Sn_C–C_i in C (space group Fd-3m) (lowest-energy structure taken separately for each charge) was studied in DD-r2SCAN (remark: depends on the cell's size), where its lowest principal value of the elastic dipole (positive if it expands the crystal) (charge -1, Fermi level at the valence band top) equals 54.5 eV, its middle principal value of the elastic dipole (positive if it expands the crystal) (charge -1, Fermi level at the valence band top) equals 67.0 eV and its highest principal value of the elastic dipole (positive if it expands the crystal) (charge -1, Fermi level at the valence band top) equals 118.0 eV.
Au on Si's site next to interstitial Na in diamond cubic Si (space group Fd-3m) (charge -1, spin 1/2, about C1 symmetry, nucleus: Si with 4 Si at 2.33 to 2.36 Å, 5.94 Å from the atom with the most spin) was studied in HSE06, where its net spin on the atom (in its Voronoi cell) equals 0.028 electrons, its net s spin on the atom (in its PAW sphere) equals 0.003 electrons, its net p spin on the atom (in its PAW sphere) equals 0.010 electrons and its net d spin on the atom (in its PAW sphere) equals 0.001 electrons.